DFT results

compound & symmetry & case & functional & remark & result \\
\hline
cassiterite (SnO$_2$) & - & substitutional N on the O site neighboring an O vacancy ($\mathrm{N_{O}}$–$\mathrm{V_{O}}$), charge state +2, total spin 1/2, approximate point group C2v & PBEsol on HSE06 geometries & - & net spin magnetization summed over all N sites 0.84 electrons; net spin magnetization summed over all O sites 0.19 electrons; net spin magnetization summed over all Sn sites -0.03 electrons \\
β-Si3N4 & P63/m & interstitial Ti, charge +1, spin 3/2, about S6 symmetry & r²SCAN on HSE06 geometries & - & net spin magnetization summed over all N sites 0.39 electrons; net spin magnetization summed over all Si sites 0.26 electrons; net spin magnetization summed over all Ti sites 2.35 electrons \\
α-quartz SiO$_2$ & - & N interstitial ($\mathrm{N_{i}}$), charge state -2, total spin 1/2, approximate point group C1 & PBEsol on HSE06 geometries & this charge is never the stable one & net spin magnetization summed over all N sites 0.66 electrons; net spin magnetization summed over all O sites 0.34 electrons; net spin magnetization summed over all Si sites 0.01 electrons \\
sinoite (Si$_2$N$_2$O) & - & oxygen–silicon divacancy ($\mathrm{V_{O}}$–$\mathrm{V_{Si}}$), charge state -3, total spin 1/2, approximate point group C1 & PBEsol on HSE06 geometries & - & net spin magnetization summed over all N sites 0.28 electrons; net spin magnetization summed over all O sites 0.03 electrons; net spin magnetization summed over all Si sites 0.69 electrons \\
zinc oxide (ZnO) & - & substitutional N on the O site neighboring substitutional N on the O site ($\mathrm{N_{O}}$–$\mathrm{N_{O}}$), charge state +1, total spin 1/2, approximate point group C1 & DD-PBE0 on HSE06 geometries & this charge is never the stable one & net spin magnetization summed over all N sites 0.79 electrons; net spin magnetization summed over all O sites 0.07 electrons; net spin magnetization summed over all Zn sites 0.14 electrons \\
monoclinic ZrO$_2$ & - & substitutional N on the O site ($\mathrm{N_{O}}$), defect charge +2, S = 1/2, O position (3 × Zr, d$_{avg}$ = 2.09 Å), ~C1 point symmetry & PBEsol on HSE06 geometries & - & net spin magnetization summed over all N sites 0.70 electrons; net spin magnetization summed over all O sites 0.28 electrons; net spin magnetization summed over all Zr sites 0.02 electrons \\
zircon (ZrSiO$_4$) & - & substitutional N on the O site ($\mathrm{N_{O}}$), q = 0, S = 1/2, approximate Cs symmetry & PBEsol on HSE06 geometries & - & net spin magnetization summed over all N sites 0.78 electrons; net spin magnetization summed over all O sites 0.21 electrons; net spin magnetization summed over all Si sites 0.01 electrons; net spin magnetization summed over all Zr sites -0.01 electrons \\